additional O atom in a-Cu50Ta50, in one cell, at the highest saddle of the easiest endless path, with nearby atoms Cu 1.93, Ta 2.01, Ta 2.06, Ta 2.36 Å away by DFT-r2SCAN (remark: a learned potential made the glass) => imaginary local-mode frequency of O with the host fixed, lowest of three 202 1/cm, rigid-host ν_vib(O) for the middle of the three modes 426 1/cm, highest of the three O vibrational frequencies with host atoms fixed 548 1/cm